[rev-vdW-DF2//r2SCAN+rVV10] Ru(0001) + 1.0 I nm⁻² (terrace), etch step *Ru + *I → RuI(g) (the Ru is an adatom, and takes I from the terrace), lateral cell area of 1.01 nm² (remark: not checked against measurements; its electronic state is in doubt; the open-shell product is less sure): reaction energy including product desorption = 6.28 eV, desorption energy of the product molecule = 5.86 eV